r2SCAN molecular dynamics predicts that the recoil ejection of CuCl from the surface of pristine Cu(111) after an uptake of 1.5 Cl atoms nm⁻² (kick along the outward normal to the group CuCl as a whole with ligands that it shared with its neighbours, which has 9 Cu-Cu and 2 Cl-Cu bonds to the surface and whose Cu lies 1.84 Å below the highest atom, 0.66 nm² cell at 0 K, one trajectory after a recoil of 4.85 eV) has a rise of the CuCl (at 199.4 fs) of 3.52 Å.